Computed values

We ran AM05+SOC on W<sub>2</sub>VMo [Fm-3m] and found that its DOS near E<sub>F</sub> (about ±0.2 eV) is 0.441 states/eV per atom.
We ran LDA on Mg<sub>3</sub>CuGa<sub>3</sub>Ge<sub>2</sub> [P-62m] and found that its DOS near E<sub>F</sub> (about ±0.2 eV) is 0.286 states/eV per atom.